{"formula": "ionizing electron–FeF(CO)2 collision in the gas phase that yields the FeF(CO) cation, a neutral CO fragment and 2 free electrons", "xc": "PBE0-D3(BJ)//ωB97X-D3(BJ)", "remark": "not checked against measurements; a ground state's spin is unsure", "thermochemical onset at 0 K [eV]": 8.91}
{"formula": "H⁻ + GaH2⁺ ion-pair channel of gas-phase GaH3 under electron impact", "xc": "PBE0-D3(BJ)//ωB97X-D3(BJ)", "remark": "not checked against measurements", "thermochemical onset at 0 K [eV]": 9.74}
{"formula": "MoCl3⁺ + Br + 2e⁻ channel in electron ionization of gaseous MoCl3Br", "xc": "r2SCAN-D4//ωB97X-D3(BJ)", "remark": "not checked against measurements", "thermochemical onset at 0 K [eV]": 11.85}
{"formula": "the gas-phase ion-pair formation e⁻ + TeO(OH) → TeO⁺ + OH⁻ + e⁻", "xc": "B2GP-PLYP-D3(BJ)//ωB97X-D3(BJ)", "remark": "not checked against measurements", "thermochemical onset at 0 K [eV]": 10.06}
{"formula": "AlH2⁻ formation through loss of neutral SH in DEA to gaseous AlH2(SH)", "xc": "r2SCAN-D4//ωB97X-D3(BJ)", "remark": "not checked against measurements", "thermochemical onset at 0 K [eV]": 3.06}
{"formula": "dissociative attachment process e + HfClBr → Br⁻ + HfCl in the gas phase", "xc": "B2GP-PLYP-D3(BJ)//ωB97X-D3(BJ)", "remark": "not checked against measurements; spin-contaminated", "thermochemical onset at 0 K [eV]": 1.37}
{"formula": "fragmentation of gaseous Nb(SH)3 into Nb(SH)2 and SH⁻ upon electron capture", "xc": "ωB97M-V//ωB97X-D3(BJ)", "remark": "not checked against measurements; the neutral has a lower form", "thermochemical onset at 0 K [eV]": 1.24}
{"formula": "SiF3⁻ formation through loss of neutral O2CH in DEA to gaseous SiF3(O2CH)", "xc": "r2SCAN-D4//ωB97X-D3(BJ)", "remark": "not checked against measurements", "thermochemical onset at 0 K [eV]": 2.82}
{"formula": "gas-phase dissociative ionization e⁻ + MeSO3H → CH3SO3 + H⁺ + 2 e⁻", "case": "parent molecule: methanesulfonic acid", "xc": "r2SCAN-D4//ωB97X-D3(BJ)", "remark": "not checked against measurements", "thermochemical onset at 0 K [eV]": 17.79}
{"formula": "the gas-phase dissociative electron attachment e⁻ + Ir(MeCp)(C2H4) → Ir(C2H4) + MeCp⁻", "xc": "r2SCAN-D4//ωB97X-D3(BJ)", "remark": "not checked against measurements", "thermochemical onset at 0 K [eV]": 2.35}
{"formula": "Br⁻ + AlCl2⁺ ion-pair channel of gas-phase AlCl2Br under electron impact", "xc": "PBE0-D3(BJ)//ωB97X-D3(BJ)", "remark": "not checked against measurements", "thermochemical onset at 0 K [eV]": 8.82}
{"formula": "Br-loss channel forming CrOBr⁻ in DEA to gaseous CrOBr2", "xc": "PBE0-D3(BJ)//ωB97X-D3(BJ)", "remark": "not checked against measurements", "thermochemical onset at 0 K [eV]": 0.98}